Calculated properties

formula	space group	system	theory	calculated electronic band gap [eV]
ZrMoSe3Te	P3m1	-0.5% biaxial strain in the (0001) plane	HSE03	0.00